Relaxed structures from a DFT study of these cases:
- tetrakis(dimethylamido)molybdenum adsorbed on a full inhibitor layer of butanethiol (bound by BuSH → C4H9S* + ½ H2; 6.1 per nm²) on bare W(110)
- the reaction Mo(NMe2)4 → C8H23MoN4* + H* (by C-H scission; Mo(NMe2)4 = tetrakis(dimethylamido)molybdenum) at a full inhibitor layer of butanethiol (bound by BuSH → C4H9S* + ½ H2; 6.1 per nm²) on bare W(110)
- the reaction [C4H9S]* + Mo(NMe2)4 → NMe2* + [C4H9S]Mo(NMe2)3 (Mo(NMe2)4 = tetrakis(dimethylamido)molybdenum) at a full inhibitor layer of butanethiol (bound by BuSH → C4H9S* + ½ H2; 6.1 per nm²) on bare W(110)
- the reaction Mo(NMe2)4 → Mo(NMe2)3* + NMe2* (Mo(NMe2)4 = tetrakis(dimethylamido)molybdenum) at a full inhibitor layer of butanethiol (bound by BuSH → C4H9S* + ½ H2; 6.1 per nm²) on bare W(110)
- tetrakis(dimethylamido)molybdenum adsorbed on a full inhibitor layer of butanethiol (bound by BuSH → C4H9S* + ½ H2; 6.1 per nm²), less one molecule per cell, on bare W(110)
- the reaction Mo(NMe2)4 → C8H23MoN4* + H* (by C-H scission; Mo(NMe2)4 = tetrakis(dimethylamido)molybdenum) at a full inhibitor layer of butanethiol (bound by BuSH → C4H9S* + ½ H2; 6.1 per nm²), less one molecule per cell, on bare W(110)
- the reaction [C4H9S]* + Mo(NMe2)4 → NMe2* + [C4H9S]Mo(NMe2)3 (Mo(NMe2)4 = tetrakis(dimethylamido)molybdenum) at a full inhibitor layer of butanethiol (bound by BuSH → C4H9S* + ½ H2; 6.1 per nm²), less one molecule per cell, on bare W(110)
- the reaction Mo(NMe2)4 → Mo(NMe2)3* + NMe2* (Mo(NMe2)4 = tetrakis(dimethylamido)molybdenum) at a full inhibitor layer of butanethiol (bound by BuSH → C4H9S* + ½ H2; 6.1 per nm²), less one molecule per cell, on bare W(110)

They can include metastable forms and reference structures, such as a clean host or a free molecule. Learned potentials proposed many of the starting structures, and made any amorphous part.

A slab (C44H105MoN4S9W84), relaxed in r2SCAN+rVV10 with the first 42 atoms held:
247
Lattice="12.9382 0 0 -5.9863 11.47 0 0 0 35" pbc="T T F"
W 3.862 0.273 6
W 11.586 0.819 6
W 6.373 1.365 6
W 1.159 1.912 6
W 8.883 2.458 6
W 3.669 3.004 6
W -1.545 3.55 6
W 6.179 4.096 6
W 0.965 4.643 6
W 8.69 5.189 6
W 3.476 5.735 6
W -1.738 6.281 6
W 5.986 6.827 6
W 0.772 7.374 6
W 8.497 7.92 6
W 3.283 8.466 6
W -1.931 9.012 6
W 5.793 9.558 6
W 0.579 10.104 6
W -4.635 10.651 6
W 3.09 11.197 6
W 0 0 8.235
W 7.724 0.546 8.235
W 2.51 1.092 8.235
W 10.235 1.639 8.235
W 5.021 2.185 8.235
W -0.193 2.731 8.235
W 7.531 3.277 8.235
W 2.317 3.823 8.235
W 10.042 4.37 8.235
W 4.828 4.916 8.235
W -0.386 5.462 8.235
W 7.338 6.008 8.235
W 2.124 6.554 8.235
W -3.09 7.101 8.235
W 4.635 7.647 8.235
W -0.579 8.193 8.235
W 7.145 8.739 8.235
W 1.931 9.285 8.235
W -3.283 9.832 8.235
W 4.441 10.378 8.235
W -0.772 10.924 8.235
W 3.858 0.275 10.449
W 8.878 2.466 10.45
W 3.684 2.997 10.443
W -4.624 10.651 10.446
W 11.589 0.819 10.485
W 6.383 1.353 10.453
W 1.164 1.912 10.493
W -1.545 3.557 10.5
W 6.17 4.102 10.459
W 0.972 4.638 10.493
W 8.692 5.186 10.458
W 3.472 5.739 10.504
W -1.75 6.287 10.453
W 5.988 6.83 10.477
W 0.751 7.361 10.484
W 8.489 7.92 10.455
W 3.276 8.449 10.474
W -1.925 9.011 10.453
W 5.793 9.562 10.494
W 0.578 10.098 10.465
W 3.103 11.205 10.49
W 7.712 0.549 12.621
W 2.519 1.103 12.62
W 5.018 2.168 12.64
W -0.205 2.712 12.613
W 7.523 3.266 12.628
W 10.037 4.368 12.628
W 4.85 4.896 12.626
W -3.099 7.097 12.625
W -0.592 8.203 12.635
W 7.159 8.744 12.611
W -3.279 9.823 12.633
W 4.392 10.289 12.628
W -0.789 10.926 12.642
W 2.346 3.785 12.734
W 7.339 5.995 12.658
W 2.118 6.603 12.677
W 1.887 9.289 12.665
W 10.197 1.637 12.77
W -0.429 5.48 12.781
W 4.637 7.609 12.798
W -5.961 11.434 12.756
S 11.25 0.231 14.432
S 9.057 3.057 14.521
S 0.676 4.111 14.454
S -1.566 6.877 14.52
S 6.585 7.362 14.537
S 0.79 10.628 14.485
S -4.129 11.115 14.518
S 4.26 3.431 14.569
S 3.338 6.788 14.755
H 3.723 0.58 15.731
H 6.862 1.226 15.737
H 6.303 3.949 15.734
H 2.477 8.881 15.691
H 9.069 5.088 15.82
H 8.483 8.168 15.791
H -1.395 8.913 15.805
H 10.634 4.257 15.927
C 7.253 0.227 15.956
H 8.346 0.268 15.953
C 2.659 0.517 15.977
H 2.252 1.532 15.996
C 5.257 4.148 15.984
C 9.55 4.12 15.99
H 5.083 5.226 15.959
C -1.02 7.903 15.994
H 0.074 7.928 15.963
C 3.222 8.149 16.011
C 7.408 8.187 15.994
H 4.201 8.637 15.988
H 7.076 9.229 15.98
C 11.682 0.823 16.141
H -0.168 0.892 16.127
H 11.27 1.832 16.182
C 1.05 4.685 16.193
H 2.139 4.76 16.214
H 0.635 5.692 16.234
H 0.912 2.787 17.198
H -0.575 3.717 17.228
H -2.66 7.278 17.226
H -3.155 10.217 17.174
H 5.595 10.411 17.179
H -0.387 11.093 17.184
C 0.709 11.113 17.239
H 4.106 11.332 17.23
H 5.095 2.477 17.333
H 8.028 3.305 17.261
C 4.822 3.539 17.302
C 9.113 3.462 17.285
C 0.515 3.804 17.299
H 7.401 6.446 17.251
C -1.564 7.304 17.275
H 5.929 7.389 17.326
C 7.022 7.475 17.275
H 1.024 10.067 17.332
H -4.684 11.045 17.35
C -3.605 11.215 17.251
C 5.196 11.426 17.275
H 9.552 2.46 17.361
H 3.727 3.567 17.376
H -1.246 6.258 17.359
C 2.931 7.564 17.385
H 3.473 6.616 17.5
H 1.868 7.309 17.468
H 3.976 0.587 18.431
H 6.781 1.453 18.406
H 6.51 4.272 18.425
H 5.123 5.329 18.448
H -1.431 9.116 18.431
H 2.845 9.469 18.395
C 2.893 0.444 18.508
C 7.14 0.42 18.477
H 8.234 0.49 18.481
C 5.417 4.275 18.499
C 9.492 4.277 18.518
H 10.573 4.46 18.51
H 9.027 5.268 18.455
C -1.12 8.069 18.518
C 7.53 8.192 18.521
H -4.318 8.29 18.465
C 3.331 8.496 18.522
H 4.407 8.691 18.453
H 7.145 9.218 18.525
H -0.24 0.639 18.635
C 11.605 0.567 18.611
H 2.468 1.454 18.562
H -0.024 8.089 18.556
H 11.243 1.601 18.653
C 0.899 4.364 18.671
H 1.991 4.458 18.724
H 0.51 5.386 18.765
H 0.758 2.479 19.73
H -3.028 10.124 19.735
H -0.697 3.463 19.837
C 0.396 3.506 19.824
C 9.098 3.599 19.825
C 4.98 3.687 19.832
H 7.524 6.47 19.847
H -2.76 7.463 19.81
C -1.667 7.464 19.804
C 7.134 7.492 19.814
C -3.429 11.14 19.777
H -0.414 11.2 19.817
H 4.037 11.202 19.845
C 0.678 11.26 19.78
C 5.128 11.277 19.835
H 5.265 2.633 19.919
H 9.588 2.626 19.927
H 8.02 3.424 19.872
H 3.894 3.739 19.94
H -1.342 6.426 19.917
H 6.046 7.427 19.906
C 2.994 7.924 19.89
H 1.063 10.243 19.888
H 5.526 10.26 19.861
H -4.512 11.055 19.913
H 3.462 6.944 20.032
H 1.916 7.784 19.999
H 6.996 0.367 20.647
H 2.966 0.154 20.666
H 5.423 4.224 20.675
H 9.376 4.206 20.69
H -1.327 8.015 20.684
H 7.512 8.023 20.691
H 3.33 8.577 20.7
H 11.423 0.308 20.756
H 0.727 3.885 20.793
H 0.784 6.113 21.202
H 2.636 2.365 21.379
H -1.272 4.939 21.903
H 0.473 1.452 22.034
C 0.987 6.364 22.252
C 2.923 2.431 22.437
H 2.068 6.379 22.398
H 0.607 7.384 22.416
H 3.585 3.29 22.56
H 3.496 1.521 22.674
C -1.059 5.295 22.922
H -1.567 6.263 23.038
C 0.817 1.479 23.079
N 0.368 5.424 23.168
H 1.272 0.501 23.294
N 1.767 2.555 23.306
H -1.5 4.592 23.631
H -0.053 1.6 23.727
Mo 1.345 4.176 24.287
H 4.001 6.855 24.711
H 5.08 4.583 24.817
N 3.009 4.997 24.846
H 2.239 6.949 24.885
H 4.03 3.178 25.076
C 3.128 6.401 25.202
C 4.159 4.236 25.308
N 0.275 3.757 25.849
H -0.638 5.641 25.931
H 1.109 1.856 26.123
H 3.255 6.542 26.286
H 4.31 4.338 26.392
C -0.526 4.748 26.548
C 0.483 2.57 26.66
H -1.529 4.358 26.769
H -0.473 2.08 26.892
H -0.072 5.043 27.506
H 0.969 2.806 27.619

A slab (C44H105MoN4S9W84), relaxed in r2SCAN+rVV10 with the first 42 atoms held:
247
Lattice="12.9382 0 0 -5.9863 11.47 0 0 0 35" pbc="T T F"
W 3.862 0.273 6
W 11.586 0.819 6
W 6.373 1.365 6
W 1.159 1.912 6
W 8.883 2.458 6
W 3.669 3.004 6
W -1.545 3.55 6
W 6.179 4.096 6
W 0.965 4.643 6
W 8.69 5.189 6
W 3.476 5.735 6
W -1.738 6.281 6
W 5.986 6.827 6
W 0.772 7.374 6
W 8.497 7.92 6
W 3.283 8.466 6
W -1.931 9.012 6
W 5.793 9.558 6
W 0.579 10.104 6
W -4.635 10.651 6
W 3.09 11.197 6
W 0 0 8.235
W 7.724 0.546 8.235
W 2.51 1.092 8.235
W 10.235 1.639 8.235
W 5.021 2.185 8.235
W -0.193 2.731 8.235
W 7.531 3.277 8.235
W 2.317 3.823 8.235
W 10.042 4.37 8.235
W 4.828 4.916 8.235
W -0.386 5.462 8.235
W 7.338 6.008 8.235
W 2.124 6.554 8.235
W -3.09 7.101 8.235
W 4.635 7.647 8.235
W -0.579 8.193 8.235
W 7.145 8.739 8.235
W 1.931 9.285 8.235
W -3.283 9.832 8.235
W 4.441 10.378 8.235
W -0.772 10.924 8.235
W 3.858 0.274 10.45
W 8.878 2.465 10.448
W 3.683 2.996 10.443
W -4.625 10.65 10.445
W 11.59 0.82 10.484
W 6.382 1.353 10.452
W 1.165 1.912 10.495
W -1.544 3.557 10.5
W 6.17 4.102 10.457
W 0.971 4.638 10.492
W 8.692 5.185 10.458
W 3.472 5.738 10.504
W -1.75 6.287 10.453
W 5.988 6.829 10.476
W 0.751 7.361 10.484
W 8.489 7.92 10.455
W 3.276 8.449 10.473
W -1.925 9.011 10.452
W 5.793 9.562 10.495
W 0.577 10.098 10.465
W 3.103 11.205 10.49
W 7.713 0.548 12.62
W 2.516 1.098 12.623
W 5.019 2.166 12.636
W -0.201 2.712 12.612
W 7.522 3.265 12.627
W 10.039 4.367 12.629
W 4.852 4.899 12.625
W -3.099 7.096 12.623
W -0.593 8.204 12.637
W 7.156 8.743 12.615
W -3.28 9.821 12.631
W 4.391 10.291 12.626
W -0.79 10.925 12.642
W 2.35 3.781 12.741
W 7.339 5.993 12.658
W 2.117 6.603 12.674
W 1.885 9.289 12.663
W 10.196 1.636 12.765
W -0.431 5.478 12.779
W 4.637 7.61 12.794
W -5.962 11.432 12.758
S 11.251 0.245 14.434
S 9.046 3.05 14.518
S 0.677 4.121 14.454
S -1.567 6.88 14.521
S 6.586 7.353 14.54
S 0.794 10.626 14.483
S -4.143 11.095 14.518
S 4.241 3.432 14.554
S 3.337 6.814 14.752
H 3.7 0.569 15.732
H 2.496 8.921 15.669
H 6.911 1.213 15.753
H 6.228 4.028 15.772
H 9.073 5.092 15.802
H 8.483 8.139 15.808
H -1.434 8.898 15.835
C 7.276 0.203 15.964
H 8.369 0.215 15.964
C 2.634 0.506 15.973
H 2.225 1.52 15.984
C 5.167 4.134 16.021
C 9.525 4.114 15.99
H 10.613 4.225 15.953
C -1.041 7.892 16.011
H 0.052 7.937 15.984
C 3.237 8.188 15.994
C 7.407 8.158 16.007
H 4.22 8.669 15.96
H 7.077 9.201 16.004
C 11.683 0.892 16.124
H -0.17 1.01 16.092
H 4.913 5.196 16.051
H 11.226 1.883 16.154
C 1.082 4.72 16.176
H 2.171 4.791 16.183
H 0.674 5.731 16.205
H 0.953 2.844 17.219
H 7.951 3.373 17.243
H -0.533 3.775 17.246
H -2.674 7.225 17.23
H -3.179 10.217 17.191
H 5.694 10.497 17.194
H -0.382 11.107 17.187
C 0.715 11.092 17.24
H 4.165 11.35 17.245
C 11.237 0.025 17.279
H 5.147 2.385 17.275
H 9.429 2.448 17.35
H 3.673 3.326 17.337
C 4.766 3.414 17.294
C 9.042 3.472 17.276
C 0.558 3.862 17.303
H 7.397 6.406 17.251
C -1.579 7.265 17.283
H 5.923 7.347 17.329
C 7.016 7.435 17.282
H 0.996 10.035 17.321
C -3.632 11.215 17.255
H -1.247 6.222 17.35
C 2.951 7.623 17.377
H -4.711 11.046 17.354
H 3.491 6.675 17.502
H 1.887 7.372 17.469
H 3.949 0.614 18.411
H 6.852 1.416 18.423
H 4.434 8.771 18.417
H 2.864 9.535 18.374
C 7.172 0.37 18.485
H 8.268 0.4 18.49
C 2.867 0.47 18.495
H 2.439 1.48 18.522
H 6.336 4.282 18.493
C 9.454 4.261 18.516
H 10.543 4.389 18.514
H 9.04 5.273 18.455
C -1.15 8.015 18.54
C 7.519 8.145 18.534
H 8.609 8.24 18.486
C 3.36 8.567 18.501
H -1.471 9.061 18.466
H 7.137 9.172 18.539
C 11.641 0.673 18.603
H -0.209 0.799 18.616
H 11.229 1.688 18.639
C 5.252 4.133 18.551
H 4.819 5.14 18.572
H -0.054 8.046 18.584
C 0.957 4.455 18.656
H 2.05 4.546 18.7
H 0.572 5.48 18.728
H 0.854 2.614 19.801
C 4.898 3.392 19.834
H -0.635 3.551 19.821
C 0.456 3.632 19.834
C 9.02 3.596 19.816
H -2.792 7.378 19.812
C -1.699 7.391 19.817
C 7.109 7.439 19.82
H -3.035 10.195 19.786
H 5.637 10.361 19.849
C -3.448 11.208 19.789
H -0.407 11.19 19.814
C 0.686 11.214 19.781
C 5.211 11.368 19.836
H 5.354 2.399 19.858
H 9.469 2.604 19.921
H 3.816 3.254 19.924
H 7.936 3.467 19.854
H -1.363 6.356 19.928
H 7.502 6.419 19.853
H 6.02 7.371 19.896
C 3.049 7.999 19.877
H 1.037 10.183 19.879
H -4.529 11.118 19.929
H 4.123 11.263 19.868
H 3.544 7.034 20.019
H 1.976 7.831 20
H 2.945 0.262 20.657
H 7.021 0.3 20.655
H 5.237 3.937 20.718
H 9.316 4.19 20.684
H -1.375 7.944 20.702
H 7.475 7.968 20.703
H 3.377 8.665 20.679
H 11.513 0.406 20.751
H 0.746 4.073 20.791
H 2.85 5.165 21.366
H 0.665 6.385 21.371
H 1.831 2.383 22.085
H -1.242 4.157 22.165
C 2.824 5.202 22.465
C 0.742 6.392 22.468
H 1.208 0.836 22.696
H 1.253 7.325 22.749
H 10.735 2.791 22.771
H 3.347 4.323 22.844
H 3.379 6.102 22.769
H 2.921 1.238 22.887
C 1.906 1.662 22.9
N 1.451 5.217 22.942
H -0.271 6.411 22.876
C -1.86 3.813 22.996
H 10.183 4.45 23.041
N 1.635 2.309 24.171
N -1.119 3.886 24.243
Mo 0.811 4.056 24.358
H 0.99 0.53 25.142
H 10.622 2.428 25.221
H 2.706 0.915 25.34
C 1.703 1.359 25.269
C 11.004 3.449 25.365
H 10.134 4.107 25.498
N 1.283 4.81 26.083
H 1.486 1.858 26.215
H 3.16 3.885 26.182
H -0.445 5.991 26.209
H -1.348 3.471 26.286
H 3.173 5.601 26.645
H 1.05 6.848 26.647
C 2.594 4.667 26.691
C 0.523 5.883 26.701
H 2.507 4.391 27.751
H 0.343 5.671 27.764

A slab (C40H96MoN4S8W84), relaxed in r2SCAN+rVV10 with the first 42 atoms held:
233
Lattice="12.9382 0 0 -5.9863 11.47 0 0 0 32.5" pbc="T T F"
W 3.862 0.273 6
W 11.586 0.819 6
W 6.373 1.365 6
W 1.159 1.912 6
W 8.883 2.458 6
W 3.669 3.004 6
W -1.545 3.55 6
W 6.179 4.096 6
W 0.965 4.643 6
W 8.69 5.189 6
W 3.476 5.735 6
W -1.738 6.281 6
W 5.986 6.827 6
W 0.772 7.374 6
W 8.497 7.92 6
W 3.283 8.466 6
W -1.931 9.012 6
W 5.793 9.558 6
W 0.579 10.104 6
W -4.635 10.651 6
W 3.09 11.197 6
W 0 0 8.235
W 7.724 0.546 8.235
W 2.51 1.092 8.235
W 10.235 1.639 8.235
W 5.021 2.185 8.235
W -0.193 2.731 8.235
W 7.531 3.277 8.235
W 2.317 3.823 8.235
W 10.042 4.37 8.235
W 4.828 4.916 8.235
W -0.386 5.462 8.235
W 7.338 6.008 8.235
W 2.124 6.554 8.235
W -3.09 7.101 8.235
W 4.635 7.647 8.235
W -0.579 8.193 8.235
W 7.145 8.739 8.235
W 1.931 9.285 8.235
W -3.283 9.832 8.235
W 4.441 10.378 8.235
W -0.772 10.924 8.235
W 3.858 0.275 10.455
W 11.586 0.815 10.485
W 6.376 1.357 10.459
W 1.169 1.914 10.487
W 8.882 2.465 10.463
W 3.682 3.003 10.459
W -1.548 3.559 10.489
W 6.171 4.101 10.461
W 0.957 4.629 10.481
W 8.693 5.186 10.455
W 3.466 5.727 10.497
W -1.745 6.293 10.458
W 5.982 6.825 10.466
W 0.771 7.361 10.497
W 8.487 7.919 10.459
W 3.279 8.459 10.453
W -1.922 9.007 10.46
W 5.8 9.565 10.484
W 0.58 10.1 10.466
W -4.627 10.653 10.463
W 3.094 11.207 10.486
W 7.711 0.553 12.619
W 2.513 1.084 12.624
W 5.018 2.17 12.645
W -0.225 2.68 12.603
W 7.512 3.27 12.643
W 10.03 4.369 12.623
W 7.336 5.995 12.649
W 2.164 6.618 12.614
W -3.101 7.092 12.644
W -0.567 8.197 12.649
W 7.157 8.733 12.616
W -3.283 9.814 12.645
W 4.412 10.33 12.619
W -0.783 10.916 12.648
W 4.826 4.928 12.65
W 4.633 7.626 12.689
W 1.915 9.274 12.688
W 10.206 1.632 12.769
W 2.338 3.803 12.773
W -0.413 5.471 12.771
W 6.956 11.443 12.76
S 0.577 4.003 14.414
S 11.182 0.149 14.487
S 9.056 3.129 14.544
S 4.125 3.46 14.528
S -1.543 6.889 14.521
S 6.383 7.272 14.493
S 0.791 10.654 14.491
S -4.088 11.123 14.556
H 3.873 0.378 15.741
H 8.292 8.113 15.691
H 6.588 1.221 15.752
H 5.886 4.512 15.803
H 8.882 5.193 15.784
H -1.35 8.932 15.794
H 4.614 9.011 15.791
H 8.218 0.545 15.916
C 7.226 8.142 15.933
H 6.9 9.184 15.916
H 3.126 9.889 15.859
C 7.152 0.306 15.955
C 2.81 0.45 15.99
H 2.532 1.507 16
C 9.412 4.261 16
C 4.817 4.391 16.007
H 10.486 4.466 15.99
H 4.343 5.376 15.993
C -1.025 7.909 16.008
H 0.068 7.884 16.026
C 4.864 11.088 16.249
C 0.586 4.03 16.265
C 4.096 9.793 16.356
H 0.397 1.9 16.471
H -1.125 2.756 16.506
H 1.639 4.102 16.547
H 0.081 4.958 16.545
H 10.322 0.462 16.702
H 5.856 11.022 16.706
C -0.087 2.806 16.854
H 4.985 2.619 17.205
H 7.876 3.411 17.232
H 7.281 6.427 17.221
H 3.639 7.275 17.21
H -2.744 7.361 17.169
C 6.889 7.451 17.238
H -3.218 10.168 17.228
H -0.313 10.907 17.239
C 0.766 11.101 17.25
C 4.548 3.622 17.285
C 8.957 3.593 17.282
C -1.652 7.352 17.27
H 5.803 7.354 17.333
H 1.246 10.118 17.315
C -3.545 11.214 17.279
H 9.422 2.601 17.36
H 3.468 3.467 17.405
H -1.373 6.298 17.39
H -4.638 11.178 17.372
H 2.136 8.109 17.561
C 3.912 9.342 17.8
C 3.179 8.01 17.877
H 4.892 9.253 18.281
H 4.119 0.458 18.427
H 6.615 1.423 18.438
C -0.041 2.824 18.38
H 6.174 4.45 18.424
H 8.854 5.402 18.447
H 8.527 8.25 18.384
H -1.509 9.176 18.403
H 7.091 9.236 18.421
H 3.368 10.105 18.369
C 3.027 0.421 18.514
C 7.12 0.452 18.482
H 8.193 0.677 18.457
H 2.699 1.465 18.535
C 5.091 4.322 18.527
C 9.294 4.403 18.531
C -1.232 8.123 18.517
C 7.436 8.196 18.452
H -0.291 0.688 18.638
H 10.378 4.56 18.571
H 4.676 5.335 18.584
H -0.139 8.11 18.592
H 11.144 1.598 18.73
H 1.004 2.864 18.711
H -0.504 3.748 18.747
H 3.189 7.605 18.889
C -0.735 1.618 18.998
H 1.98 5.666 19.577
H 5.132 2.528 19.755
C 4.773 3.559 19.809
H 7.747 3.561 19.803
C 8.826 3.733 19.817
H 7.359 6.52 19.834
H -2.933 7.636 19.783
C -1.843 7.565 19.796
C 7.019 7.557 19.77
H -3.006 10.169 19.84
H -0.281 10.997 19.849
C -3.354 11.205 19.815
C 0.789 11.21 19.785
H -1.591 6.509 19.929
H 5.93 7.549 19.868
H 1.316 10.254 19.856
H -4.441 11.185 19.931
H 9.31 2.761 19.952
H 3.694 3.522 19.987
H -0.664 1.621 20.087
H 1.324 7.212 20.138
H 0.413 5.711 20.408
C 1.413 6.144 20.39
H 7.429 8.097 20.627
H 3.052 0.25 20.683
H 7.05 0.34 20.656
H 5.235 4.027 20.681
H 9.056 4.344 20.693
H -1.483 8.104 20.674
H 4.025 6.003 20.885
H -1.395 3.728 21.221
H 0.361 3.526 21.372
H 3.425 7.561 21.472
N 2.066 5.937 21.671
C 3.417 6.477 21.667
C -0.573 3.572 21.937
H -0.739 2.594 22.411
H 3.9 6.296 22.63
N -0.52 4.646 22.912
H -1.326 7.493 22.942
H -0.386 8.999 22.851
H 3.208 3.683 23.166
H 10.329 4.832 23.154
Mo 1.062 5.687 23.312
C -0.663 8.155 23.501
C -1.705 4.653 23.753
N 0.502 7.422 23.968
H 1.744 9.143 24.112
C 3.052 3.684 24.247
H -1.845 3.696 24.277
H -1.227 8.57 24.349
H 2.644 2.704 24.541
H -1.63 5.448 24.498
N 2.174 4.779 24.622
H 4.033 3.787 24.732
C 1.41 8.282 24.71
H 2.29 7.716 25.021
H 0.925 8.681 25.612
C 1.945 4.814 26.056
H 1.244 5.612 26.309
H 1.536 3.864 26.43
H 2.882 5.001 26.601

A slab (C40H96MoN4S8W84), relaxed in r2SCAN+rVV10 with the first 42 atoms held:
233
Lattice="12.9382 0 0 -5.9863 11.47 0 0 0 32.5" pbc="T T F"
W 3.862 0.273 6
W 11.586 0.819 6
W 6.373 1.365 6
W 1.159 1.912 6
W 8.883 2.458 6
W 3.669 3.004 6
W -1.545 3.55 6
W 6.179 4.096 6
W 0.965 4.643 6
W 8.69 5.189 6
W 3.476 5.735 6
W -1.738 6.281 6
W 5.986 6.827 6
W 0.772 7.374 6
W 8.497 7.92 6
W 3.283 8.466 6
W -1.931 9.012 6
W 5.793 9.558 6
W 0.579 10.104 6
W -4.635 10.651 6
W 3.09 11.197 6
W 0 0 8.235
W 7.724 0.546 8.235
W 2.51 1.092 8.235
W 10.235 1.639 8.235
W 5.021 2.185 8.235
W -0.193 2.731 8.235
W 7.531 3.277 8.235
W 2.317 3.823 8.235
W 10.042 4.37 8.235
W 4.828 4.916 8.235
W -0.386 5.462 8.235
W 7.338 6.008 8.235
W 2.124 6.554 8.235
W -3.09 7.101 8.235
W 4.635 7.647 8.235
W -0.579 8.193 8.235
W 7.145 8.739 8.235
W 1.931 9.285 8.235
W -3.283 9.832 8.235
W 4.441 10.378 8.235
W -0.772 10.924 8.235
W 3.857 0.276 10.456
W 11.582 0.813 10.482
W 6.375 1.358 10.46
W 1.168 1.913 10.487
W 8.883 2.465 10.464
W 3.681 3.005 10.462
W -1.548 3.56 10.486
W 6.171 4.101 10.462
W 0.957 4.63 10.483
W 8.694 5.186 10.456
W 3.465 5.727 10.496
W -1.743 6.292 10.462
W 5.983 6.825 10.465
W 0.77 7.361 10.495
W 8.489 7.919 10.46
W 3.278 8.458 10.45
W -1.923 9.006 10.461
W 5.801 9.565 10.482
W 0.578 10.1 10.464
W -4.628 10.654 10.465
W 3.092 11.207 10.482
W 7.711 0.557 12.61
W 2.514 1.082 12.622
W 5.016 2.172 12.65
W -0.226 2.676 12.598
W 7.514 3.272 12.646
W 10.034 4.37 12.62
W 4.823 4.928 12.647
W 7.337 5.995 12.647
W 2.162 6.618 12.612
W -0.566 8.195 12.647
W 7.159 8.731 12.616
W -3.28 9.811 12.645
W 4.41 10.326 12.609
W -0.785 10.917 12.647
W -3.097 7.091 12.652
W 4.633 7.626 12.685
W 1.913 9.275 12.685
W 10.21 1.631 12.765
W 2.328 3.808 12.777
W -0.405 5.466 12.778
W 6.955 11.444 12.765
S 0.552 3.963 14.43
S 11.16 0.119 14.492
S 4.123 3.466 14.533
S -1.538 6.906 14.544
S 6.382 7.269 14.489
S 0.791 10.657 14.483
S -4.121 11.116 14.549
S 9.062 3.146 14.552
H 6.662 1.289 15.649
H 8.883 5.254 15.72
H 8.29 8.076 15.712
H 3.803 0.426 15.756
H 8.267 0.562 15.841
H 5.908 4.518 15.772
H 4.567 8.918 15.786
H -1.467 8.993 15.755
H 3.091 9.821 15.788
C 7.194 0.363 15.891
H 2.454 1.562 15.937
H 10.497 4.554 15.931
H 0.066 8.107 15.911
C 7.22 8.132 15.937
H 6.918 9.181 15.906
C 2.734 0.506 15.976
C 9.426 4.336 15.962
C 4.84 4.416 15.987
H 4.379 5.407 15.96
C -1.021 8.018 15.972
C 4.828 10.999 16.234
H 0.182 1.7 16.342
C 0.479 3.83 16.276
C 4.041 9.714 16.322
H -1.299 2.626 16.379
H 1.522 3.829 16.604
H 0.008 4.758 16.611
H 10.296 0.368 16.706
H 5.818 10.912 16.69
C -0.273 2.604 16.762
H 4.987 2.663 17.215
H 7.199 6.417 17.222
C 6.849 7.456 17.24
H -0.3 11.087 17.217
C 0.787 11.235 17.215
H 7.922 3.516 17.251
C 4.577 3.678 17.285
C 9 3.715 17.277
H 3.517 7.18 17.3
H -2.573 7.288 17.265
H 5.758 7.401 17.327
C -1.488 7.45 17.298
H 2.023 8.098 17.293
H 1.225 10.237 17.324
H -3.385 10.255 17.251
C -3.647 11.32 17.283
H 9.481 2.735 17.388
H 3.497 3.558 17.433
H -4.738 11.355 17.394
H -1.039 6.463 17.461
C 2.981 7.986 17.809
C 3.778 9.284 17.762
H 6.731 1.622 18.304
C -0.262 2.569 18.29
H 6.244 4.548 18.328
H 4.729 9.16 18.294
H -1.594 9.346 18.307
H 3.239 10.075 18.296
H 4.079 0.45 18.4
C 7.183 0.629 18.402
H 8.267 0.794 18.367
H 8.849 5.556 18.384
H 8.512 8.184 18.4
H 7.112 9.228 18.432
C 2.989 0.51 18.496
H 2.754 1.579 18.494
C 5.172 4.395 18.494
C 9.341 4.583 18.485
H 10.417 4.795 18.482
C 7.417 8.175 18.46
C -1.138 8.363 18.472
H -0.056 8.535 18.486
H 12.309 0.45 18.627
H 10.85 1.436 18.627
H 0.778 2.531 18.632
H 4.737 5.398 18.569
H -0.662 3.518 18.663
H 2.779 7.669 18.834
C 11.902 1.42 18.921
H 0.827 5.632 19.271
C 6.806 0.004 19.738
H 5.388 2.637 19.754
C 4.958 3.641 19.799
H 7.878 3.703 19.827
C 8.947 3.934 19.806
H 1.741 4.221 19.82
H 7.276 6.498 19.836
C 6.971 7.546 19.775
H -2.653 7.587 19.827
C -1.581 7.807 19.819
H -3.211 10.289 19.842
H 1.29 10.494 19.847
H -0.261 11.326 19.818
C -3.44 11.358 19.814
H 5.881 7.574 19.871
H 11.941 1.478 20.011
H 9.488 2.996 19.958
H 3.894 3.532 20.025
H -4.519 11.466 19.953
C 1.46 5.25 20.088
H 2.368 5.855 20.124
H -1.049 6.883 20.059
H 7.124 0.624 20.579
H 5.421 4.165 20.638
H -1.119 4.679 20.648
H 7.396 8.07 20.635
H -1.38 8.518 20.624
H 3.042 0.359 20.666
H 9.165 4.586 20.654
H 2.999 8.933 20.926
H 1.378 8.212 20.958
H -0.076 3.368 21.218
C -0.37 4.411 21.408
N 0.769 5.311 21.364
C 2.178 8.614 21.586
H 1.801 9.516 22.091
H -0.852 4.464 22.387
N 2.63 7.606 22.529
H 4.423 5.244 22.708
H -1.209 7.033 22.71
H 4.152 3.491 22.798
H 4.573 8.386 22.792
Mo 1.571 6.042 22.972
C 4.072 4.436 23.353
C 3.686 8.122 23.385
N 2.71 4.7 23.785
C -1.086 7.14 23.789
H 3.374 9.028 23.925
H -1.134 8.21 24.039
H 2.222 2.651 24.065
H 3.979 7.368 24.117
H 4.75 4.368 24.216
N 0.166 6.535 24.213
H -1.941 6.653 24.28
C 2.191 3.612 24.598
H 1.158 3.816 24.883
H 2.782 3.494 25.517
C 0.375 6.687 25.643
H 1.337 6.257 25.928
H 0.36 7.742 25.953
H -0.411 6.169 26.21
